First-principles data

| Crystal | Symmetry | System | Theory | Remark | Result |
|---|---|---|---|---|---|
| V_O defect in amorphous Ga2O3 | - | 180-atom sample no. 1 | DFT-r2SCAN | a learned potential made the glass; not checked against measurements; the RPA puts such levels lower in energy | CTL (+2/0) depth from the CBM, most stable site at each charge 0.10 eV |
| oxygen vacancy in amorphous In–Ga–O (In:Ga = 1:2) | - | 180-atom sample no. 1 | DFT-HSE06 | a learned potential made the glass; not checked against measurements; a lower path may be missing | long-range migration enthalpy Em from the ground-state site, q = +2 1.43 eV |
| wurtzite Al0.67Sc0.33N with 16.7% B on the cation sublattice | - | (0001) film at -1% biaxial strain, one quasi-random Al24Sc16B8N48 cell | r2SCAN+rVV10 | - | average Born effective charge of N perpendicular to the c axis -2.80 e; mean Z*zz of N (z ∥ c) -2.87 e |
| surface-bound N(CH3)2 on the Al-terminated (001) plane of theta-phase CuAl2 | - | 1.46 nm² cell | rev-vdW-DF2 | not checked against measurements; the surface itself rearranges | mean formation energy per adsorbate at 4.8 per nm², referenced to CH4(g), NH3(g) and H2(g) 1.05 eV; mean formation energy per adsorbate at 5.5 per nm², referenced to CH4(g), NH3(g) and H2(g) 1.18 eV |
| neutral Rh atom interacting with a neutral Re atom in vacuum | - | lowest electronic state found, relative to the separate atoms | scalar-relativistic MP2 | not checked against measurements; lacks spin-orbit coupling, which matters here; far from CCSD(T), as second order isn't enough | interaction energy at a separation of 1.5 Å 14.28 eV; interaction energy at a separation of 1.6 Å 6.246 eV; interaction energy at a separation of 1.8 Å -1.099 eV |
| (21-34) twin boundary of hexagonal close-packed Ti | - | - | DFT-PBEsol | not checked against measurements; the boundary is a wide layer | W_sep (work of separation) 3.92 J/m^2 |
| dissociative attachment process e + HfCl3(NH3) → Cl + HfCl2(NH3)⁻ in the gas phase | - | - | ωB97M-V//ωB97X-D3(BJ) | not checked against measurements | thermochemical threshold at 0 K 4.73 eV |
| gas-phase dissociative electron attachment e⁻ + SbH2(NEtMe) → SbH2⁻ + NEtMe | - | - | PBE0-D3(BJ)//ωB97X-D3(BJ) | not checked against measurements | thermochemical threshold at 0 K 0.61 eV |
| amorphous indium zinc oxide with an atomic In:Zn ratio of 1:5 | - | Zn atom (bonded to 5 O; 3.68 Å from the defect) at an O vacancy (charge 0; the missing O was bonded to 4 Zn; nearest metals Zn at 1.5 Å, Zn at 1.8 Å, Zn at 2.0 Å, Zn at 2.4 Å and Zn at 3.2 Å) | DFT-r2SCAN | such values missed their lab check; a learned potential made the glass | ⁶⁷Zn quadrupole coupling constant (C_Q) -22.8 MHz; EFG asymmetry parameter η 0.70 |
| β-silicon nitride | - | As(Si), charge -2, spin 1/2, about C1 symmetry, nucleus: N with 3 Si at 1.72 to 1.75 Å, 3.06 Å from the atom with the most spin | DD-PBE0 on HSE06 geometries | this charge is never the stable one | isotropic hyperfine parameter A_iso of ¹⁴N 5.80 MHz; ¹⁴N anisotropic hyperfine constant b (A∥ = a + 2b) 1.86 MHz; quadrupolar coupling constant CQ for nitrogen-14 -2.43 MHz; atomic spin population (Voronoi partitioning) 0.048 electrons |
| hydroxylated α-Al2O3(0001) surface with 15.3 bridging OH groups per nm² | - | Zr atom (bonded to 4 Br, and to 3 O of the surface) of intact adsorbed ZrBr4, coverage 0.73 per nm² | r2SCAN ΔSCF on r2SCAN+rVV10 geometries | not checked against measurements; less sure for a transition metal in a compound | ΔEB(Zr 3d5/2) relative to Zr bound to 4 Br in ZrBr4(g) -2.46 eV; initial-state contribution to the zirconium 3d5/2 chemical shift from zirconium with 4 bonded bromine neighbours in ZrBr4 vapour -1.52 eV; screening contribution to the Zr 3d5/2 binding energy shift with respect to Zr bound to 4 Br atoms in gaseous ZrBr4 -0.94 eV |
| zinc-blende GaP | F-43m | Sn on P's site, charge -1, no free-carrier scattering, 1e20 defects/cm³ | PBEsol (partly with r2SCAN force constants) + T-matrix and Boltzmann transport | the same calculation in r2SCAN missed its lab check on dopants that give free carriers; the defect's scattering is probably a little low | lattice thermal conductivity κL at 300 K for a boundary mean free path of 20 nm 6.17 W/m·K; lattice thermal conductivity κL at 300 K for a boundary mean free path of 100 nm 12.4 W/m·K; lattice thermal conductivity κL at 300 K for a boundary mean free path of 1000 nm 22.0 W/m·K |